[one-shot HSE06 on r2SCAN+rVV10 orbitals and geometries] freestanding (011)-oriented HfO₂ thin film 8 cation layers thick, cut from the ferroelectric orthorhombic Pca2_1 phase, polar axis c, with 3 × (O replaced by NH) on each face per 37 Å² cell (remark: not checked against measurements; includes the effect of the field from its faces' net charge): excess energy per surface area (mean of both faces, relative to the crystal and free NH3 and H2O at 0 K) = 2.905 J/m², energy relative to the bulk monoclinic (P21/c) phase and free NH3 and H2O at 0 K = 913.7 meV per cation
[LDA on r2SCAN+rVV10 geometries] freestanding (111)-oriented ZrO₂ thin film 2 cation layers thick, cut from the ferroelectric orthorhombic Pca2_1 phase, polar axis c, with 4 × (O replaced by 2 F) on each face per 46 Å² cell, faces named by its polarization as cut (remark: not checked against measurements; the film left that phase as it relaxed, and what it became depends on the search; the phase may yet survive in DFT): excess energy per surface area (mean of both faces, relative to the crystal and free HF and H2O at 0 K) = -1.123 J/m², energy relative to the bulk monoclinic (P21/c) phase and free HF and H2O at 0 K = -761.5 meV per cation, energy change from the bare film (per O replaced by 2 F, taking up HF and giving off H2O, negative if favorable) = -1.807 eV, vacuum level at the polarization's positive face minus that at its negative face = 0.39 eV
[LDA on r2SCAN+rVV10 geometries] freestanding (001)-oriented Hf₀.₅Zr₀.₅O₂ thin film 6 cation layers thick, cut from the ferroelectric orthorhombic Pca2_1 phase, polar axis c, Hf and Zr in alternate planes, bare, faces named by its polarization as cut (remark: not checked against measurements; the film left that phase as it relaxed, and what it became depends on the search): excess energy per surface area (mean of both faces, relative to the crystal) = 1.903 J/m², energy relative to the bulk monoclinic (P21/c) phase = 567.4 meV per cation, vacuum level at the polarization's positive face minus that at its negative face = -0.05 eV